DFT results

gas-phase dissociative electron attachment e⁻ + SiH2(NHtBu) → SiH(NHtBu) + H⁻ by PBE0-D3(BJ)//ωB97X-D3(BJ) (remark: not checked against measurements) → 0 K thermochemical limit for the reaction 1.62 eV
gas-phase ion-pair formation e⁻ + SiH2(OMe)2 → SiH2(OMe)⁺ + OCH3⁻ + e⁻ by ωB97M-V//ωB97X-D3(BJ) (remark: not checked against measurements) → 0 K thermochemical limit for the reaction 10.45 eV
the gas-phase dissociative ionization e⁻ + Si(OH)(OEt)2 → Si(OEt)2 + OH⁺ + 2 e⁻ by ωB97M-V//ωB97X-D3(BJ) (remark: not checked against measurements) → 0 K thermochemical limit for the reaction 16.17 eV
gas-phase dissociative electron attachment e⁻ + ZnMe(CF3) → ZnMe + CF3⁻ by PBE0-D3(BJ)//ωB97X-D3(BJ) (remark: not checked against measurements) → 0 K thermochemical limit for the reaction 1.53 eV